- ZrRuV in P-62m: PBE volume 17 Å³ per atom